Calculated properties

| compound | system | method | remark | carbon 1s core-electron binding energy shift (ΔCEBE) from C bonded to 2 H, N and C in gaseous tetrakis(ethylmethylamino)hafnium [eV] |
|---|---|---|---|---|
| bare α-quartz SiO2(0001), closed by siloxane bridges | C atom (in C9H24HfN3; bonded to 2 H, N and C; one of 3 alike) of the adsorbed product of the step Hf(NEtMe)4 → Hf(NEtMe)3* + NEtMe*, coverage 0.70 per nm² | HSE06 ΔSCF on r²SCAN+rVV10 geometries | not checked against measurements; the product may have lower forms | 0.14 |